* Bi2GeO5 [Cmc21]: HSE06 calculated minimum direct band gap 3.86 eV; vs experiment: Bi2GeO5 (orthorhombic, Cmc21): optical gap 3.35 eV (powder, nanostructure, from absorption edge near 370 nm, nanosheet microflowers, UV-vis diffuse reflectance)
* Li2PtAg2 [R-3m]: phonons alone in r²SCAN, at 300 K 300 K mean free path of conduction electrons 27.1 nm
* lithium aluminium hydride (LiAlH₄) [Cmmm]: r²SCAN+rVV10 ΔEf -0.23 eV atom⁻¹; vs experiment: LiAlH4 (P21/c): formation enthalpy -116.3 kJ/mol (298.15 K)
* TiAs2O7 [C2]: HSE06 calculated minimum direct band gap 4.93 eV
* Na₃SnSb₃Te₇ [R3]: HSE06 calculated minimum direct band gap 1.24 eV
* sodium aurate (NaAuO₂) [C2/m]: HSE06 calculated minimum direct band gap 3.49 eV, D_calc 7.70 g/cm^3
* Sc₂HfSe₄ [Cmmm]: r²SCAN volume per atom 22.5 Å3/atom
* MgAl2SiP4 [I-4]: r²SCAN magnetic moment 0.00 μB per atom
* Ru3RhB6 [P-6m2]: time-dependent LDA main peak position of the TDDFT energy-loss function 27.7 eV
* LiBiPd2O4 [P4/nmm]: Boltzmann equation in r²SCAN κl,avg at T = 300 K (r²SCAN) 13.2 W/(m·K)
* ScGa₃Al₂ [P4/mmm]: r²SCAN width of the spectral range with hyperbolic behavior 0.00 eV, C* 0.00, CIE L* 89, a* 0.00, colour coordinate b* 0.00, lowest plasma energy ħω_p over all polarisations 4.82 eV
* Ge2SeBr2 [R-3m]: r²SCAN+rVV10 ΔEf -0.38 eV atom⁻¹
* AgGe₂SbTe₄ [Cmmm]: r²SCAN+rVV10 magnetic moment 0.00 μB per atom
* YbCoGa₅ [P4/mmm]: PBEsol ratio of the largest to the smallest principal resistivity 1.81, phonon-limited resistivity along the most conductive direction at 300 K 10.77 μΩ cm, ρ(300 K) for 8 nm × 8 nm wire 22.7 μΩ cm, τ_Drude(300 K) 21.8 fs, plasma frequency (PBEsol) 4.21 eV, resistivity due to phonon scattering at 77 K, calculated with Ziman's formula 2.07 μΩ cm
* MgPb₂As₂ [R3̄m]: r²SCAN+rVV10 ΔEf -0.28 eV atom⁻¹
* LiTi₂N₃ [Immm], NSP calculation: r²SCAN D_calc 3.32 g/cm^3, atomisation energy per atom 5.75 eV atom⁻¹